compound & system & method & d(C–H) at the transition state for the bond being cleaved [Å] & transition-state H–O distance for the bond being formed [Å] & ν$_{imag}$ of the transition state (magnitude, slab frozen) [cm-1] & net adsorbate charge at the transition state from Bader analysis [e] & ZPE difference between transition state and initial state [eV] \\
\hline
reaction Ru(C6H6)(chd)* + O* → Ru(cyclo[CCHCHCHCHCH])(chd)* + OH* on Ru(0001) & chd: 1,3-cyclohexadiene & rev-vdW-DF2 & 1.53 & 1.14 & 879 & -0.85 & -0.16 \\